DFT results

## clean TiN(100), reaction toluidine → C7H8N* + H* (by N-H scission, with the H going to the surface's N; toluidine = p-toluidine), cell footprint 1.16 nm²
rev-vdW-DF2//r2SCAN+rVV10 results
remark: not checked against measurements
ΔE_rxn (separated reactants → adsorbed products): -0.53 eV

## a-HfO2 with a surface OH coverage of 6.7 per nm², reaction O-H* + HfCl4 → O-HfCl3* + HCl at a full inhibitor layer of butanethiol (bound by BuSH + OH* → C4H9S* + H2O; 3.3 per nm²), surface cell area 1.19 nm², p = 10 Pa
transition-state theory on ωB97M-V//r2SCAN+rVV10 results
remark: not checked against measurements; from a constrained structure, not a true saddle; one patch of a glass that a learned potential made; with estimated vibrations
k_B T² d ln k/dT for the reaction from the adsorbed state at 250 °C: 0.83 eV
log10 of the rate constant from the adsorbed state in s⁻¹ at 250 °C: 5.2
log10 of the reaction probability at 250 °C: 0.0

## the reaction Ru(dmpd)2* → Ru(CH3C(CH2)CHC(CH2)CH2)(dmpd)* + H* on Ru(10-15), dmpd: 2,4-dimethylpentadienyl
r2SCAN+rVV10//rev-vdW-DF2 results
remark: this method puts whole depositions too far uphill
reaction energy for separately adsorbed reactants and products: -1.71 eV

## an O dangling bond (backed by one Si) near the interface of SiO2 on Si(001) (model 2), 3.8 Å into the amorphous SiO2 from interface 2, Fermi level at the VBM of Si, against H2 molecules
DFT-HSE06 results
remark: one site in one model; not checked against measurements
formation energy of the defect in charge state 0 relative to the same site passivated by hydrogen: 3.16 eV